{"formula": "MgZnGa", "sg": "P-6m2", "case": "(11-20) surface, 13.0 Å film", "xc": "HSE06", "calculated band gap [eV]": 0.00}
{"formula": "Mn3Sb", "case": "(111) surface slab, ≈9-Å-thick layer", "xc": "rMS-RPBEl", "calculated band gap [eV]": 0.00}
{"formula": "Au2InSn", "case": "(11-20) film, about 8 Å thick (on the ordered crystal's own axes), with Al for the outermost In", "xc": "HSE06", "calculated band gap [eV]": 0.00}
{"formula": "RbGeSbBr6(11-20)", "sg": "P312, #149", "case": "slab thickness = 10.8 Å", "xc": "HSE06", "calculated band gap [eV]": 3.07}
{"formula": "Ta4Nb3", "sg": "R-3m, #166", "xc": "LDA", "calculated band gap [eV]": 0.00}
{"formula": "BaSr4O5(010)", "sg": "C2/m, #12", "case": "slab thickness = 3.7 Å", "xc": "HSE06", "calculated band gap [eV]": 2.94}
{"formula": "Hf3ZrTaS6Se4", "sg": "Cm, #8", "xc": "vdW-DF-C09", "calculated band gap [eV]": 0.00}
{"formula": "Zn4SSe3(11-20)", "sg": "P3m1, #156", "case": "slab thickness = 3.9 Å", "xc": "PBEsol+D3(BJ)", "calculated band gap [eV]": 3.28}
{"formula": "SrZnSn2(010)", "sg": "P21/m, #11", "case": "slab thickness = 13.5 Å", "xc": "r²SCAN", "calculated band gap [eV]": 0.00}
{"formula": "At", "sg": "Cmce, #64", "case": "atomically thin sheet, 2 layers thick", "xc": "HSE06+D3", "calculated band gap [eV]": 1.41}
{"formula": "BSe", "sg": "Fmm2", "case": "sheet, 1 layer", "xc": "GW (G0W0 from r²SCAN)", "calculated band gap [eV]": 4.27}
{"formula": "LaYRhCu", "sg": "F-43m", "case": "(110) surface, 4.9 Å film", "xc": "HSE06", "calculated band gap [eV]": 0.00}
{"formula": "Mo2Rh2Pt5(001)", "sg": "C2/m, #12", "case": "slab thickness = 15.6 Å", "xc": "TASK", "calculated band gap [eV]": 0.00}
{"formula": "Cu2MgSnSTe3", "sg": "Cm, #8", "xc": "B1WC", "calculated band gap [eV]": 1.08}
{"formula": "In2Al2AsSb3(11-20)", "sg": "P3m1, #156", "case": "slab thickness = 6.6 Å", "xc": "HSE06", "calculated band gap [eV]": 1.21}
{"formula": "TiNbWAl", "sg": "F-43m, #216", "xc": "GGA-PBEsol", "calculated band gap [eV]": 0.00}